NbFeRh2 (P4/mmm) by r²SCAN => lead of parallel spins over the best other order -21 meV per magnetic atom